{"formula": "BaZnIn", "sg": "C2/m", "xc": "DFT-PBEsol", "computed band gap [eV]": 0.00}
{"formula": "(112̄0) InGaAl₃P₅ surface", "sg": "R3m", "case": "7.8 Å film", "xc": "DFT (r2SCAN)", "computed band gap [eV]": 1.69}
{"formula": "Nb8Mn3Fe5", "sg": "Pm-3m", "xc": "mBEEF", "computed band gap [eV]": 0.00}
{"formula": "IrRh2Pt", "sg": "R-3m", "case": "(11-20) surface, 5.4 Å film", "xc": "HSE12s", "computed band gap [eV]": 0.00}
{"formula": "BeGeN₂", "case": "slab cut parallel to the (110) plane, about 7 Å thick (on the ordered crystal's own axes)", "xc": "HISS+SOC", "computed band gap [eV]": 3.75}
{"formula": "(1 0 1) CoSn₄ surface", "sg": "P4/nbm", "case": "8.3 Å film", "xc": "hybrid DFT (HSE06)", "computed band gap [eV]": 0.00}
{"formula": "Pb₄S₃Te", "sg": "Fmmm", "xc": "mBJ", "remark": "doubtful: the cell's symmetry or starting geometry may have kept it from a lower structure", "computed band gap [eV]": 0.86}
{"formula": "(101̄0) Sc₃As₂S surface", "sg": "P3̄m1", "case": "6.5 Å film", "xc": "DFT (r2SCAN)", "computed band gap [eV]": 0.00}